Computed values

Task: estimate the DFT-r2SCAN result for LuFe2SiC in Cmcm, no. 63.
Answer: mass density 8.35 g/cm^3, energy above the lowest-energy combination of other phases -28 meV/atom, cohesive energy (E_coh) 5.64 eV atom⁻¹ and total density of states (TDOS) at EF 0.33 per eV per atom